{"formula": "amorphous HfO2 bearing 6.7 fluorine atoms per square nanometer", "case": "methoxo(methyl)bis(methylcyclopentadienyl)hafnium adsorbed, 1.19 nm² cell", "xc": "r2SCAN+rVV10", "remark": "one patch of a glass that a learned potential made; the slab has a lower form", "change in surface dipole moment per simulation cell upon adsorption (positive when its positive end faces outward) [e Å]": 0.90, "zero-point energy (ZPE) contribution to the adsorption energy [eV]": 0.08, "ΔS_ads (harmonic, 250 °C, 1 bar) [J/(mol K)]": -243}
{"formula": "TiN(111) slab with NH groups filling all the positions that would continue the N sublattice", "case": "reaction N-H* + MoOCl4 → N-MoCl4(OH)*, 0.93 nm² cell, gas at 10 Pa", "xc": "transition-state theory on rev-vdW-DF2//r2SCAN+rVV10", "remark": "this method missed its lab check on sticking probabilities; crowded by its periodic images; the adsorbed molecule is an ion; the product can fall back, so it assumes a further step that takes 1 s", "log10 of the net rate per site in s⁻¹ at 150 °C, ignoring competing reactions": -17.9, "log10 of the net rate per site in s⁻¹ at 250 °C, ignoring competing reactions": -14.6, "log10 of the net rate per site in s⁻¹ at 350 °C, ignoring competing reactions": -12.3, "log10 of the net rate per site in s⁻¹ at 450 °C, ignoring competing reactions": -10.7}